Simulation summary

LiCd in R-3m, In substituting for Cd, 25% In by PBEsol → lattice constant a 3.055 Å, lattice constant c 14.28 Å, mean distance from the doped site to its 12 nearest neighbours 3.009 Å, change in volume per atom 3.022 %
orthorhombic AgW₂ in Fmmm, no. 69, (010) surface, 4.4 Å film by PBE → surface energy 1.82 J/m²
IrO2 in P42/mnm, (110) surface, 6.3 Å film by PBEsol → mean distance to the nearest neighbour 1.950 Å, distance between the film's outermost nuclei 5.644 Å, shortest distance between two atoms 1.928 Å
trigonal Ti₃GaBe₂ in P-3m1, no. 164, (10-10) surface, 7.3 Å film by PBE (remark: doubtful: it includes the strain energy of another functional's geometry) → surface energy 2.06 J/m²
NaSbO2 in C2/c, (001) surface, 8.7 Å film by LDA → surface energy 0.59 J/m²
trigonal ordered Mg₀.₅Zn₀.₅O in P3m1, no. 156, (11-20) surface, 8.2 Å film by PET-OMat-S (machine-learned potential) → surface energy 1.13 J/m²
cubic GaW₄S₈ in F-43m, no. 216 by PBE (remark: doubtful) → density of states within about 0.4 eV of the Fermi level 0.374 states/eV per atom
orthorhombic NbZr₂CN₂ in Imm2, no. 44 by r2SCAN → formation energy -1.50 eV per atom
trigonal Sn₂ZrBa₃O₉ in P-3m1, no. 164 by r2SCAN → calculated widest gap near the Fermi level 3.519 eV, calculated gap between filled and empty levels 3.519 eV
orthorhombic NiSb₂ in Pnnm, no. 58, (010) surface, 12.5 Å film by r2SCAN → surface energy 0.85 J/m²
orthorhombic CoSi in Pnma, no. 62 by PBE+rVV10L → volume 11.6 Å³ per atom
monoclinic TaAlSr₂O₆ in C2/m, no. 12, substitutional Mg on the Al site, 1 in 4 by PBEsol (remark: doubtful) → net spin moment of the cell 0.365 μB, largest spin moment on one atom 0.019 μB
orthorhombic Al₃P₂As in Imm2, no. 44, (010) surface, 11.8 Å film by HSE06@PBE → calculated band gap 1.76 eV
cubic Fe in Fm-3m, no. 225, (111) surface, 5.9 Å film by PBEsol (remark: doubtful) → mean distance to the nearest neighbour 2.353 Å, distance between the film's outermost nuclei 3.799 Å, shortest distance between two atoms 2.353 Å
trigonal Ga₄N₃P in P3m1, no. 156, substitutional Mg on the Ga site (site 2 of 4), 1 in 16 by LDA (remark: doubtful: it includes the strain energy of another functional's geometry) → substitution energy -1.31 eV
theta-Al₂O₃, (100) surface, 17.0 Å film by HSE06@PBE → ionization energy 8.11 eV
Co2AlSi2 in P-3m1 by revPBE → density of states within about 0.2 eV of the Fermi level 0.292 states/eV per atom
trigonal SnTiS₂Se₂ in P3m1, no. 156, neutral Cu interstitial, 24-atom cell by HSE06 (remark: doubtful) → net spin moment of the cell 0.500 μB, largest spin moment on one atom 0.164 μB
CuAu-ordered GaAs₀.₅P₀.₅ by PBE (remark: doubtful) → mean electronic relative permittivity 13.21, long-wavelength refractive index (mean over directions) 3.635
monoclinic BiSb₃Se₃Te₃ in Cm, no. 8, sheet, 1 layer by HSE06 (remark: doubtful) → electron affinity 4.64 eV
tetragonal ZnP₂ in P4₁2₁2, no. 92, (001) surface, 13.8 Å film by PW91 → electron affinity 3.57 eV
B20 GaPt, (110) surface, 6.9 Å film by PBEsol → surface energy 1.34 J/m²
orthorhombic ordered SnS₀.₅Se₀.₅ in Pmn2₁, no. 31, (100) surface, 6.2 Å film by RPBE → ionization energy 4.77 eV
tetragonal AlNiCoTi in P4mm, no. 99 by MACE-MPA-0 (machine-learned potential) → volume 12.6 Å³ per atom